| compound | space group | theory | ΔE_mix vs. I41/amd HfSiO4 and I41/amd HfTiO4 [meV atom⁻¹] |
|---|---|---|---|
| Hf2TiSiO8 | I-4m2 | PET-OMAD-S (machine-learned potential) | 7.830 |